Computed values

GGA-PBEsol gives InAl3B2Sb6 (#156) an atomic volume of 25.9 Å^3/atom. GGA-PBEsol gives Ge9Si (#160) a lowest zone-centre optic mode frequency (negative when imaginary) of 45.31 cm-1. GGA-PBEsol predicts that IrSi2 (#58) has a vt (polycrystal) of 3.098 km/s and a Debye temperature (elastic) of 414.3 K. MN15 predicts that InAl2NP2 (#44) has a calculated electronic band gap of 3.16 eV.